Calculated properties

[DFT-HSE06] V_Ge center in the near-interface region of SiO2-on-Si0.75Ge0.25(001) with Si0.75Ge0.25 strained in plane to Si, 4.7 Å into Si0.75Ge0.25 from interface no. 2, site having 1 Ge and 3 Si atoms as bonding partners (remark: one site in one model; one charge is only metastable; this method missed its lab check): vertical level above valence band of Si0.75Ge0.25 (charge +2 to +1) = -0.27 eV, relaxation energy after the vertical transition (charge +2 to +1) = 0.13 eV, vertical level above valence band of Si0.75Ge0.25 (charge +1 to +2) = -0.49 eV, relaxation energy after the vertical transition (charge +1 to +2) = 0.10 eV, mass-weighted displacement ΔQ between the charge states (+2/+1) = 2.8 amu^½ Å
[DFT-HSE06] a Ge vacancy near the interface of HfO2/SiO2 on Si0.75Ge0.25(001) strained to Si, 4.5 Å into the Si0.75Ge0.25 from interface 4, the lower (001) face of Si0.75Ge0.25 against SiO2, at a site bonded to 1 Ge + 3 Si (remark: one site in one model; a nearby site is lower; a lower state of another sort isn't counted; not converged with the cell's size; this method missed its lab check): vertical level above valence band of Si0.75Ge0.25 (charge +1 to 0) = 0.30 eV, relaxation energy after the vertical transition (charge +1 to 0) = 0.18 eV, mass-weighted displacement ΔQ between the charge states (+1/0) = 7.6 amu^½ Å